{"compound": "CuNi2TeO6", "space_group": "P1", "method": "r2SCAN+U", "nearest neighbours (Te–O) [Å]": 1.89, "nearest neighbours (Cu–O) [Å]": 1.95, "nearest neighbours (Ni–O) [Å]": 2.00}